Calculated properties

Calculations on a free-standing 2D crystal of platinum disulfide (keeping the PtSe$_2$ lattice) with PBEsol yield an E$_{vac}$ − E$_{VBM}$ of 6.22 eV.

With PBEsol, we obtain for a sheet of MoS2 (+1.6% uniaxial strain in its plane, at right angles to a shortest lattice vector, other dimensions held) an E$_{vac}$ − E$_{VBM}$ of 5.95 eV.

With PBE, we obtain for a free-standing 2D crystal of arsenic triselenide an E$_{vac}$ − E$_{VBM}$ of 5.19 eV.

With LDA, we obtain for a sheet of SnO an E$_{vac}$ − E$_{VBM}$ of 5.66 eV.

Calculations on a free-standing 2D crystal of InYTe$_2$Cl$_2$ with HSE06@PBE (remark: doubtful) yield an E$_{vac}$ − E$_{VBM}$ of 6.20 eV.

Calculations on a free-standing 2D crystal of Sb$_3$GaSe$_4$Te$_2$ (isotropic in-plane strain of +6%) with PBE (remark: doubtful) yield an E$_{vac}$ − E$_{VBM}$ of 5.04 eV.

Calculations on a free-standing 2D crystal of molybdenum ditelluride with RPBE yield an E$_{vac}$ − E$_{VBM}$ of 4.70 eV.

Calculations on a free-standing 2D crystal of germanium telluride (isotropic in-plane strain of +2%) with r²SCAN yield an E$_{vac}$ − E$_{VBM}$ of 4.62 eV.

Calculations on a free-standing 2D crystal of SnP$_2$S$_6$ (isotropic in-plane strain of +1%) with PBE yield an E$_{vac}$ − E$_{VBM}$ of 6.40 eV.

With WC, we obtain for a free-standing 2D crystal of SnPbS$_2$ (isotropic in-plane strain of +1.5%) (remark: doubtful) an E$_{vac}$ − E$_{VBM}$ of 5.00 eV.

Calculations on a sheet of AsSbSTe2 with r2SCAN+D3(BJ) (remark: doubtful) yield an E$_{vac}$ − E$_{VBM}$ of 5.86 eV.

Calculations on a free-standing 2D crystal of ScSbSeTe$_2$ (keeping the AsSbSeTe$_2$ lattice) with PBE yield an E$_{vac}$ − E$_{VBM}$ of 5.23 eV.

With PBEsol, we obtain for a free-standing 2D crystal of yttrium oxychloride (keeping the BiOCl lattice) an E$_{vac}$ − E$_{VBM}$ of 7.47 eV.

Calculations on a free-standing 2D crystal of Sb$_4$S$_3$Te$_3$ (isotropic in-plane strain of +1%) with PBE+D3(BJ) (remark: doubtful) yield an E$_{vac}$ − E$_{VBM}$ of 5.96 eV.

Calculations on a free-standing 2D crystal of germanium monosulfide with r²SCAN yield an E$_{vac}$ − E$_{VBM}$ of 5.32 eV.

With PBE, we obtain for a free-standing 2D crystal of indium monosulfide an E$_{vac}$ − E$_{VBM}$ of 5.67 eV.